First-principles data

compound  space group  case  method  remark  E_form [eV]
barium copper tin germanide Ba₂Cu₄SnGe₃  No. 115  neutral V_Ba, 30-atom supercell, elemental reference states  HSE06  doubtful: it includes the strain energy of another functional's geometry  3.60
Ni5InTe  P4/mmm  neutral Ni-on-Te antisite, 28-atom cell, from the pure elements  PET-OMat-S (machine-learned potential)  -  2.01
Fe₄Ni₃ intermetallic  No. 2  neutral V_Fe (site 1 of 5), 28-atom supercell, Fe-rich conditions  r2SCAN  -  1.54
copper mercury fluoride CuHgF₅  No. 2  neutral V_Hg, 28-atom supercell, elemental reference states  mBEEF  doubtful: it includes the strain energy of another functional's geometry  5.54